Simulation summary

DFT-PBEsol run on Na4HgP2 (No. 166), -1.5% uniaxial strain along [0001] (remark: doubtful) finished: electron effective mass = 0.23 m_e
DFT-r2SCAN run on CaMg5As4 (No. 164) finished: electron effective mass = 0.38 m_e
DFT-PBEsol run on Pb2Hf2ZrO8 (No. 12), at 15 GPa (remark: doubtful) finished: electron effective mass = 1.07 m_e
DFT-PBEsol run on Al3Ga2N5 (I-4m2) finished: electron effective mass = 0.25 m_e
DFT (LDA) run on CsNa2As (No. 225) finished: electron effective mass = 0.08 m_e
SCAN run on Be2Mg3Se2Te3 (No. 160), on the lattice of Be2Cd3Se2Te3 finished: electron effective mass = 0.23 m_e
DFT-PBEsol run on Ba2AlNbO6 (Fm-3m), +2% biaxial strain in the (111) plane, other dimensions held (remark: doubtful: the result may have an error that comes from the set-up or the analysis) finished: electron effective mass = 1.03 m_e
rVV10 run on C12H10I2CdN2O4 (No. 2) (remark: doubtful) finished: electron effective mass = 4.23 m_e
DFT-r2SCAN run on CaPdO3 (No. 186), on the lattice of CaNiO3 finished: electron effective mass = 1.16 m_e
GLLB-SC run on ZrTi2GeO8 (No. 8), at 2.5 GPa finished: electron effective mass = 1.50 m_e
DFT-r2SCAN run on CuTeBiSe (R3m) finished: electron effective mass = 0.43 m_e
DFT-r2SCAN run on RaCaScPO6 (No. 216), on the lattice of RaCaScSbO6 (remark: doubtful) finished: electron effective mass = 0.70 m_e
DFT-r2SCAN run on CaCdOS (P63mc) finished: electron effective mass = 0.29 m_e
DFT-PBEsol run on Na2YBiTe4 (No. 10) (remark: doubtful) finished: electron effective mass = 0.19 m_e
DFT-PBEsol run on Cs2NiBrCl5 (No. 107), -1.2% biaxial strain in the (001) plane (remark: doubtful) finished: electron effective mass = 0.96 m_e
GLLB-SC run on CuCd2GaS4 (I-42m) finished: electron effective mass = 0.17 m_e
r²SCAN+D3(BJ)-ATM run on C9H5F3MoO3 (No. 1), at 2 GPa (remark: doubtful) finished: electron effective mass = 8.83 m_e
EV93 run on ordered GaSe0.75S0.25 (No. 186), -1.2% uniaxial strain along [1-100] finished: electron effective mass = 0.49 m_e
HSE06+D3 run on C2H8Cl2N4O2Zn (No. 2) finished: electron effective mass = 0.64 m_e
DFT-PBEsol run on LiFeC2O6 (No. 148) (remark: not the ground state; doubtful) finished: electron effective mass = 4.05 m_e
TASK run on NaScTe2 (No. 166) finished: electron effective mass = 0.63 m_e
rVV10 run on C7H8N2O2 (No. 9) (remark: doubtful) finished: electron effective mass = 2.50 m_e
GLLB-SC run on ordered Mg0.5Zn0.5Te0.25S0.75 (No. 8) finished: electron effective mass = 0.21 m_e
DFT-r2SCAN run on CsRbNiH4 (No. 119), on the lattice of CsRbPdH4 finished: electron effective mass = 0.66 m_e
BLYP run on CsKInBi (R3m), at 2 GPa finished: electron effective mass = 0.49 m_e
DFT-PBEsol run on YScTl2Se4 (No. 2), P-1 order (remark: doubtful) finished: electron effective mass = 0.81 m_e
rev-vdW-DF2 run on MgSn3O4 (No. 107) finished: electron effective mass = 0.49 m_e
SCAN+rVV10 run on Hf2CN4 (No. 164), +3% biaxial strain in the (0001) plane finished: electron effective mass = 0.95 m_e
r²SCAN+D4 run on C5H7N11O6 (No. 2), at 1 GPa (remark: doubtful) finished: electron effective mass = 4.75 m_e
MS1 run on Na4MgSi2Se6 (C2) finished: electron effective mass = 0.77 m_e
DFT-PBEsol run on La4NiO8 (Cmmm) finished: electron effective mass = 2.12 m_e
mBEEF run on CAl4F6O (No. 160) (remark: doubtful) finished: electron effective mass = 2.31 m_e